Calculated properties

r2SCAN+U predicts that NaCoAsO₄ (R-3) has a total magnetic moment per atom of 0.43 Bohr magnetons per atom.

r2SCAN gives RbK3Ru2O8 (P-3m1) a number of 2p electrons per oxygen atom in filled states of 4.8 and a mean energy of the filled oxygen 2p states measured from the valence band edge of -3.73 eV.

r2SCAN+rVV10 gives Zn2AlTe4 (P-42m) a shear modulus G of 7.1 GPa, a Young's modulus of 20.1 GPa, a Poisson's ratio ν of 0.41, a mass density of 5.34 g/cm^3, a hydrostatic bulk modulus of 37.7 GPa and a universal anisotropic index of 4.6.

r2SCAN gives Li3P7 (P212121) a shear modulus G of 13.0 GPa, a Young's modulus of 33.5 GPa, a Poisson's ratio ν of 0.29, a mass density of 2.00 g/cm^3, a hydrostatic bulk modulus of 26.1 GPa and a universal anisotropic index of 0.23.

r2SCAN predicts that the Ti-Mn-Al compound Ti₃Mn₂Al₃ (Immm) has a d(log moment)/d(log volume) of 1.68 and a hydrostatic bulk modulus of 96.9 GPa.

HSE06 predicts that NaZnF₄ (sodium zinc fluoride) (P2₁/c) has a maximum absolute site-projected moment within Zn spheres of 0.32 μ_B and a maximum absolute site-projected moment within F spheres of 0.19 μ_B.

r2SCAN gives the Fe-Pd-Cu compound FePd₄Cu₄ (I4/mmm) a d(log moment)/d(log volume) of 0.17 and a hydrostatic bulk modulus of 172 GPa.

r2SCAN predicts that the Sc-Ir-Ag compound Sc₄Ir₃Ag (P4/mmm) has an absorption cross section per unit volume of a small sphere in water from 400 to 700 nm of 22 μm²/μm³ and an absorption cross section per unit volume of a small sphere in water from 700 to 1350 nm of 4.4 μm²/μm³.

r2SCAN gives the La-Co-Zn compound La₈Co₃Zn₂ (P2/m) an E_form of -0.03 eV/atom.

r2SCAN gives NbCoP₂ (niobium cobalt phosphide) (Pnma) an Im ε_inter at ħω = 3 eV of 14 and an Im ε_inter at ħω = 5 eV of 15.

r2SCAN predicts that YPaV₂O₈ (yttrium protactinium vanadium oxide) (I-4m2) has a total magnetic moment per atom of 0.17 Bohr magnetons per atom.

r2SCAN gives Ti5WFe4 (P4/mmm) a volume of 13.4 Å³/atom.